DFT results

Calculations on a fluorine dopant on an oxygen site (4-fold site) in HInO2 in Pmn2_1 (1/16 substitution) with PW91 (remark: doubtful: it includes the strain energy of another functional's geometry) yield a substitutional energy of -0.28 eV.